{"compound": "MnSnW", "space_group": "P63/mmc, #194", "system": "at the lattice parameters of MnFeSn", "method": "DFT-PBEsol", "mean distance to the nearest neighbour [Å]": 2.540, "mean distance from the W site to its 11 nearest neighbours [Å]": 2.697}
{"compound": "LuO3Y", "space_group": "P21/m, #11", "system": "at the lattice parameters of LaLuO3", "method": "DFT-PBEsol", "mean distance to the nearest neighbour [Å]": 2.243, "mean distance from the Y site to its 6 nearest neighbours [Å]": 2.366}
{"compound": "CrHfN3Zr", "space_group": "P3m1, #156", "system": "+1.5% uniaxial deformation along [1-100], cell otherwise fixed", "method": "DFT-PBEsol", "mean distance to the nearest neighbour [Å]": 2.161, "shortest distance from Hf to its first shell of neighbours [Å]": 2.193, "longest distance from Hf to its first shell of neighbours [Å]": 2.257}
{"compound": "O6P2Zn", "space_group": "C2/c, #15", "system": "+6.75% [001]/[010] shear strain", "method": "DFT-PBE", "mean distance to the nearest neighbour [Å]": 1.583, "shortest distance from P to its first shell of neighbours [Å]": 1.492, "longest distance from P to its first shell of neighbours [Å]": 1.618}
{"compound": "HgMgTe3Zn", "space_group": "P3m1, #156", "system": "-4.5% biaxial (0001) strain at constant perpendicular cell length", "method": "DFT-PBE", "mean distance to the nearest neighbour [Å]": 2.689, "shortest distance from Mg to its first shell of neighbours [Å]": 2.717, "longest distance from Mg to its first shell of neighbours [Å]": 2.742}
{"compound": "FRb", "system": "freestanding sheet, at the lattice parameters of CsF", "method": "DFT-PBEsol", "mean distance to the nearest neighbour [Å]": 2.672, "height between the outermost atoms [Å]": 2.753, "mean distance from the Rb site to its 5 nearest neighbours [Å]": 2.867}
{"compound": "Bi3S6Sb", "system": "freestanding sheet", "method": "DFT-PBEsol", "mean distance to the nearest neighbour [Å]": 2.707, "height between the outermost atoms [Å]": 6.576, "lattice constant a [Å]": 3.952, "lattice constant b [Å]": 6.870, "mean distance from the S site to its first shell of neighbours [Å]": 2.818}
{"compound": "CrGe3La", "space_group": "P63/mmc, #194", "system": "+3% uniaxial deformation along [11-20], cell otherwise fixed", "method": "DFT-PBE", "mean distance to the nearest neighbour [Å]": 2.654, "shortest distance from Cr to its first shell of neighbours [Å]": 2.519, "longest distance from Cr to its first shell of neighbours [Å]": 2.546}
{"compound": "BiBrS", "system": "freestanding sheet", "method": "DFT (LDA)", "mean distance to the nearest neighbour [Å]": 2.807, "height between the outermost atoms [Å]": 6.390, "lattice constant a [Å]": 4.043, "lattice constant b [Å]": 5.491, "mean distance from the Bi site to its 6 nearest neighbours [Å]": 2.807}
{"compound": "Ti3Sn", "space_group": "Cmcm", "system": "+2% biaxial strain in the (010) plane, other dimensions held", "method": "DFT-PBE", "mean distance to the nearest neighbour [Å]": 2.896, "shortest distance from Ti to its first shell of neighbours [Å]": 2.851, "longest distance from Ti to its first shell of neighbours [Å]": 3.054}
{"compound": "CoGe2Ni3Si2", "space_group": "Pm, #6", "system": "+2.25% [001]/[010] shear strain", "method": "DFT-PBEsol", "mean distance to the nearest neighbour [Å]": 2.281, "shortest distance from Co to its first shell of neighbours [Å]": 2.242, "longest distance from Co to its first shell of neighbours [Å]": 2.768}
{"compound": "Hf3Ti2NbN6", "space_group": "Amm2", "system": "+2.25% shear strain between [001] and [010]", "method": "DFT-PBE", "mean distance to the nearest neighbour [Å]": 2.186, "shortest distance from N to its first shell of neighbours [Å]": 2.166, "longest distance from N to its first shell of neighbours [Å]": 2.269}
{"compound": "CHfSiTi", "space_group": "Pmn21, #31", "system": "+2.4% biaxial (001) strain at constant perpendicular cell length", "method": "DFT-PBEsol", "mean distance to the nearest neighbour [Å]": 2.258, "shortest distance from Ti to its first shell of neighbours [Å]": 2.121, "longest distance from Ti to its first shell of neighbours [Å]": 2.703}
{"compound": "ReS2Te2W", "space_group": "P-6m2, #187", "system": "at the lattice parameters of TiReS2Te2", "method": "PBE+D3(BJ)", "mean distance to the nearest neighbour [Å]": 2.568, "mean distance from the W site to its 6 nearest neighbours [Å]": 2.447}
{"compound": "AlGaNSb", "space_group": "Pmc21, #26", "system": "at the lattice parameters of GaAlNAs", "method": "DFT-PBE", "mean distance to the nearest neighbour [Å]": 2.076, "mean distance from the Sb site to its 4 nearest neighbours [Å]": 2.563}
{"compound": "CHf2N3Ti2", "space_group": "Pmm2, #25", "system": "+5.4% [010]/[001] shear strain", "method": "DFT-PBE", "mean distance to the nearest neighbour [Å]": 2.185, "shortest distance from N to its first shell of neighbours [Å]": 2.135, "longest distance from N to its first shell of neighbours [Å]": 2.292}